{"formula": "Sb4Te3", "sg": "C2/m", "case": "Sn substituting for Sb (site 4 of 4), 1 in 24", "xc": "HSE06+D3(BJ)", "computed highest occupied to lowest unoccupied eigenvalue gap [eV]": 0.000}
{"formula": "GaAl6P4As3", "sg": "Imm2", "case": "neutral Ga_P (site 2 of 2), supercell size: 28 atoms", "xc": "r2SCAN", "remark": "doubtful: the moment doesn't fit the electron count, so bands are partly filled on this k-mesh", "computed highest occupied to lowest unoccupied eigenvalue gap [eV]": 0.000}